Simulation summary

[AM05] CrNbO4 (#31): maximum local spin moment = 2.617 Bohr magnetons
[DFT-LDA] AlB5As6 (Amm2) (remark: doubtful): density of states N(E) averaged over approximately EF ± 0.4 eV = 0.068 states/eV per atom
[MACE-MPA-0 (machine-learned potential)] SrTaNb2O6 (#38) (remark: without LO-TO splitting): highest phonon wavenumber at q = 0 (without LO–TO splitting) = 628 cm^-1
[rev-vdW-DF2] WMo3SeTe7 (#156), +3% uniaxial strain along [11-20]: calculated smallest valence-to-conduction band gap at the same k-point = 0.550 eV